Simulation summary

Task: estimate the DFT (r2SCAN) result for HfMoMn₄ [F4̄3m, cubic].
Answer: lightness (L*) 79, colour parameter a* 0.00, CIE b* 0.00 and colour coordinate C* (CIELAB) 0.00

Q: What does DFT (r2SCAN) give for ZnInP [R3̄m, rhombohedral]?
A: The lightness (L*) is 79, the colour parameter a* is 0.00, the CIE b* is 3 and the colour coordinate C* (CIELAB) is 3.

Q: What does DFT (r2SCAN) give for La2Ni3AlGe4 [P-4m2]?
A: The lightness (L*) is 73, the colour parameter a* is 1, the CIE b* is -1 and the colour coordinate C* (CIELAB) is 1.

Q: What does DFT (r2SCAN) give for MgPd₄Sn [C2/m, monoclinic]?
A: The lightness (L*) is 79, the colour parameter a* is 1, the CIE b* is 10 and the colour coordinate C* (CIELAB) is 10.

Q: What does DFT (r2SCAN) give for Sr₂Ir₄GaSn₃ [P4̄m2, tetragonal]?
A: The lightness (L*) is 79, the colour parameter a* is -1, the CIE b* is 2 and the colour coordinate C* (CIELAB) is 2.

Q: What does DFT (r2SCAN) give for ScRhGa₃ [Pm3̄m, cubic]?
A: The lightness (L*) is 76, the colour parameter a* is 1, the CIE b* is 4 and the colour coordinate C* (CIELAB) is 4.

Task: estimate the DFT (r2SCAN) result for Zr3SiC2 [P63/mmc].
Answer: lightness (L*) 77, colour parameter a* -2, CIE b* 6 and colour coordinate C* (CIELAB) 6

Q: What does DFT (r2SCAN) give for Zr₃Au₂ [P4/mmm, tetragonal]?
A: The lightness (L*) is 79, the colour parameter a* is -1, the CIE b* is 8 and the colour coordinate C* (CIELAB) is 8.